Task: estimate the r²SCAN result for Cd(SCN)2 in Pnnm.
Answer: volume 20.9 Å³/atom

Task: estimate the r²SCAN result for Au3BaGa in P4/nmm.
Answer: width of the hyperbolic range of photon energy 0.00 eV, chroma C* 6, lightness L* 73, redness a* -1, yellowness b* -6 and least plasma energy over polarisations 3.19 eV

Q: What does HSE give for Ba2OPt in I4/mcm?
A: The formation energy is -1.61 eV/atom.

When SnTeU (P4/nmm) is measured, the density is 9.7 g/cm³ (tetragonal, calculated from X-ray cell).
Task: estimate the GGA-PBEsol result for SnTeU in P4/nmm.
Answer: density 10.32 g/cm³ and states at Fermi level 2.31 per eV per atom